Computed values

Compound & Case & Theory & Remark & E_seg relative to a substitutional site in bulk Si (negative if bound) [eV] \\
\hline
As substituting for Si at the Σ9 (221)[1-10] symmetric tilt grain boundary in diamond-cubic Si & substituting on the most compressed Si site, charge 0, one solute atom per 1.33 nm² & DFT-r2SCAN & not checked against measurements; a carrier is delocalized, so it depends on the cell's size & -0.18 \\